First-principles data

vdW-DF-cx run on ZrTiS6 (Pm) finished: calculated isolated monolayer bandgap = 0.59 eV
r2SCANh run on orthorhombic Na2CuAs (Cmcm, no. 63) finished: calculated direct band gap = 1.47 eV, density = 3.69 g/cc, decomposition energy (negative if stable) = -33 meV atom⁻¹